bare Cu(111), ordered monolayer of the carboxylic acid C7H6O2 (R-COOH → RCOO* + ½ H2, R = phenyl), 4.55 molecules per nm², 2 per cell by BEEF-vdW on rev-vdW-DF2 geometries (remark: not checked against measurements) => average reaction energy per adsorbate (uncoated surface and gas as reference, negative = favourable) -0.72 eV, substrate workfunction (WF) before SAM deposition 4.99 eV